* cubic yttrium(III) oxide, Ca_Y–Zr_Y complex, charge +1, spin 1/2, on the Y site with 6 O at a mean 2.28 Å and the Y site with 6 O at a mean 2.28 Å, about C1 symmetry, nucleus: Ca with 6 O at 2.34 to 2.50 Å, part of the defect, 2.5 Å from the atom with the most spin: HSE06 (remark: the isotropic part lacks core polarization) ⁴³Ca principal hyperfine constant A_1 (smallest in magnitude) -0.34 MHz, principal ⁴³Ca hyperfine coupling of middle magnitude 1.19 MHz, largest-magnitude principal value of the ⁴³Ca hyperfine tensor 1.29 MHz